Within r2SCAN+rVV10, PbS2 (C2/c) is found to have a V/N of 25.2 Å^3/atom.